1. Au at the Σ13 (510)[001] symmetric tilt grain boundary in bcc Mo, most stable site, one solute atom per 0.76 nm²: r²SCAN distance from the Au solute to the nearest Mo atom 2.91 Å, Au solute charge from Bader analysis -0.97 e, Voronoi cell volume of the Au solute 19.5 Å3